Computed values

DFT (r2SCAN) run on rhombohedral Au4Ti5N4 [R-3m] finished: shear strain corresponding to the ideal shear strength = 4 %, ideal shear strength on the (001) plane along the a axis = 1.9 GPa